Calculated properties

r²SCAN run on Ca4Ni4Al (C2/m), +1.5% biaxial strain in the (010) plane finished: distance from Ni to its farthest first-shell neighbor = 2.657 angstrom, strain along the (010) plane normal = -0.933 %
r²SCAN run on Ru3Ni2Al5 (P2/m), +1.5% biaxial strain in the (001) plane finished: distance from Ni to its farthest first-shell neighbor = 3.068 angstrom, strain along the (001) plane normal = -1.068 %